| formula | theory | remark | migration barrier of the pair of substitutional Cl and a vacancy on Cu sites (along [001]) [eV] | migration barrier of the pair of substitutional Cl and a vacancy on Cu sites (along [1-30]) [eV] | migration barrier of the Cl interstitial or interstitialcy (along [001]) [eV] | migration barrier of the Cl interstitial or interstitialcy (along [1-30]) [eV] |
|---|---|---|---|---|---|---|
| Cl diffusion along the Σ5(310)[001] STGB in fcc Cu | RPBE | the same calculation in r2SCAN missed its lab check | 0.97 | 1.22 | 0.55 | 0.90 |